When a Si atom (in C4H12NSi; bonded to 2 H and N, and to O of the surface) of the adsorbed product of the step O-H* + SiH2(NEt2)2 → O-SiH2(NEt2)* + HNEt2 on hydroxylated m-HfO<sub>2</sub>(-111) termination (per nm²: 2.3 terminal OH, 2.3 μ-OH, 2.3 H<sub>2</sub>O) (surface coverage 0.76 nm⁻²) is calculated with r²SCAN ΔSCF on r²SCAN+rVV10 geometries (remark: its lab check passed, but had no case like this; the product may have lower forms), the core-level Si 2p3/2 binding energy (from the vacuum level of the adsorbate-free surface, calibrated to one measured line) is 105.88 eV.
When a surface Si atom (bonded to 3 N, and to N of the adsorbate; 0.2 Å below the adsorbate-free surface's top heavy atom; one of 2 alike) beside intact adsorbed HfCp(NMe2)3 on clean β-Si<sub>3</sub>N<sub>4</sub>(0001) surface (surface coverage 0.67 nm⁻²) is calculated with r²SCAN ΔSCF on r²SCAN+rVV10 geometries (remark: its lab check passed, but had no case like this; the surface is metastable, as it has a lower form; partly dissociated, with a bond stretched by over 18%; at best metastable, as a reacted form is lower), the core-level Si 2p3/2 binding energy (from the vacuum level of the adsorbate-free surface, calibrated to one measured line) is 106.96 eV, the core-level Si 2p3/2 binding-energy shift (relative to the substrate's own line) is 0.15 eV, the initial-state part of the Si 2p3/2 shift (relative to the substrate's own line) is 0.23 eV and the final-state (screening) part of the Si 2p3/2 shift (relative to the substrate's own line) is -0.08 eV.
When a surface Si atom (bonded to 3 Si, and to C of the adsorbate; 1.4 Å below the adsorbate-free surface's top heavy atom) beside reacted AlEt3 (split into C4H10AlF (with F from the slab, on F) and C2H5 (on Si)) on (2×1)-reconstructed Si(100) surface with each dimer atom capped by one F (surface coverage 0.85 nm⁻²) is calculated with r²SCAN ΔSCF on r²SCAN+rVV10 geometries (remark: its lab check passed, but had no case like this; other products may be lower), the core-level Si 2p3/2 binding energy (from the vacuum level of the adsorbate-free surface, calibrated to one measured line) is 105.61 eV, the core-level Si 2p3/2 binding-energy shift (relative to the substrate's own line) is 0.06 eV, the initial-state part of the Si 2p3/2 shift (relative to the substrate's own line) is -0.19 eV and the final-state (screening) part of the Si 2p3/2 shift (relative to the substrate's own line) is 0.25 eV.
We ran HSE06 ΔSCF on r²SCAN+rVV10 geometries on a Si atom (in SiH3; bonded to 3 H, and to N of the surface) of the adsorbed product of the step N-H* + SiH3(NiPr2) → N-SiH3* + HNiPr2 on AlN(10-10), with one NH2 on each top Al and one H on each top N (coverage 1.08 per nm²) (remark: its lab check passed, but had no case like this; the product may have lower forms) and found that its core-level Si 2p3/2 binding energy (from the vacuum level of the adsorbate-free surface, calibrated to one measured line) is 105.13 eV.
When a Si atom (in Cl3Si; bonded to 3 Cl, and to O of the surface) of reacted SiCl4 (split into Cl3Si (on O) and Cl (on La)) on hydroxylated hexagonal La2O3(0001), with 10.0 OH per nm² (coverage 0.83 per nm²) is calculated with HSE06 ΔSCF on r²SCAN+rVV10 geometries (remark: its lab check passed, but had no case like this; one of several forms of this termination; the surface is metastable, as it has a lower form; other products may be lower; a little less sure, as it converged slowly), the core-level Si 2p3/2 binding energy (from the vacuum level of the adsorbate-free surface, calibrated to one measured line) is 106.78 eV.
When a surface Si atom (bonded to Si and 2 Ge, and to Si of the adsorbate; 0.1 Å below the adsorbate-free surface's top heavy atom) beside the adsorbed product of the step Si-H* + Si2Cl6 → Si-Si(SiCl3)Cl2* + HCl (SiCl3 = trichlorosilyl) on H:Si<sub>0.5</sub>Ge<sub>0.5</sub>(100)-(2×1) with both atoms of every dimer singly H-terminated (surface coverage 0.82 nm⁻²) is calculated with HSE06 ΔSCF on r²SCAN+rVV10 geometries (remark: its lab check passed, but had no case like this; one random arrangement of the alloy; the product may have lower forms), the core-level Si 2p3/2 binding energy (from the vacuum level of the adsorbate-free surface, calibrated to one measured line) is 104.17 eV and the core-level Si 2p3/2 binding-energy shift (relative to the substrate's own line) is 0.17 eV.
When a Si atom (in C3H9Si; bonded to 3 C, and to 3 Ru of the surface) of the adsorbed product of the step SiMe3(NMe2) → SiMe3* + NMe2* on bare Ru(0001) (coverage 0.99 per nm²) is calculated with r²SCAN ΔSCF on r²SCAN+rVV10 geometries (remark: its lab check passed, but had no case like this; the product may have lower forms), the core-level Si 2p3/2 binding energy (from the Fermi level, calibrated to one measured line) is 99.74 eV.
When a Si atom (bonded to N and 3 C) of intact adsorbed trimethyl(pyrrolidino)silane on W(110) (clean surface) (surface coverage 0.88 nm⁻²) is calculated with PBEsol ΔSCF on r²SCAN+rVV10 geometries (remark: its lab check passed, but had no case like this; the hole is probably overscreened in this small cell), the core-level Si 2p3/2 binding energy (from the Fermi level, calibrated to one measured line) is 101.17 eV.
When a surface Si atom (bonded to O and 2 C, and to O of the adsorbate; 1.3 Å below the adsorbate-free surface's top heavy atom) beside reacted O2 (turned into CH3O2 (with CH3 from the slab, on Si)) on amorphous SiO<sub>2</sub> slab with 2.1 –OSiMe3/nm² and 2.1 OH/nm² on its surface (surface coverage 0.69 nm⁻²) is calculated with HSE06 ΔSCF on r²SCAN+rVV10 geometries (remark: its lab check passed, but had no case like this; one small patch, and a learned potential made the glass; the surface is metastable, as it has a lower form; other products may be lower), the core-level Si 2p3/2 binding energy (from the vacuum level of the adsorbate-free surface, calibrated to one measured line) is 106.44 eV and the core-level Si 2p3/2 binding-energy shift (relative to the substrate's own line) is -1.98 eV.
We ran r²SCAN ΔSCF on r²SCAN+rVV10 geometries on a Si atom (in Cl3Si; bonded to 3 Cl, and to C of the surface) of reacted SiCl4 (split into Cl3Si (on C and Si) and Cl (on Si)) on 4H-SiC slab with a bare (11-20) face (surface coverage 0.93 nm⁻²) (remark: its lab check passed, but had no case like this; other products may be lower; less sure, as electrons probably drifted into a level that the hole pulls down) and found that its core-level Si 2p3/2 binding energy (from the vacuum level of the adsorbate-free surface, calibrated to one measured line) is 108.65 eV, its core-level Si 2p3/2 binding-energy shift (relative to the substrate's own line) is 3.11 eV and its final-state (screening) part of the Si 2p3/2 shift (relative to the substrate's own line) is 0.38 eV.
When a Si atom (in SiH3; bonded to 3 H, and to O and 2 Cu of the surface) of reacted Si2H6 (split into SiH3 (on Cu and O) and SiH3 (on Cu)) on Cu<sub>2</sub>O(111) (clean surface) (surface coverage 0.81 nm⁻²) is calculated with PBEsol ΔSCF on r²SCAN+rVV10 geometries (remark: its lab check passed, but had no case like this; another termination may be more stable; the surface is metastable, as it has a lower form; includes a rearrangement of the slab; other products may be lower), the core-level Si 2p3/2 binding energy (from the vacuum level of the adsorbate-free surface, calibrated to one measured line) is 106.55 eV.